DFT results

compound, case, theory, result
H substituting for one Si atom at a depth of 4.6 Å in Si-terminated NiSi2(111), "H sits at the side of the vacancy, whose formation is included", rev-vdW-DF2, height of H above the clean surface's top atoms -4.00 Å; displacement of H from the lattice site 1.06 Å; distance from H to the nearest Ni 1.59 Å; distance from H to the nearest Si 1.71 Å; Bader charge of H -0.34 e; largest displacement of a host atom 0.14 Å
subsurface H_i below the stepped Mo(321) surface, "H in its lowest-energy position at 2.15–4.3 Å depth, 1.8 atoms nm⁻²", rev-vdW-DF2, height of H above the clean surface's top atoms -4.85 Å; distance from H to the nearest Mo 1.84 Å; Bader charge of H -0.48 e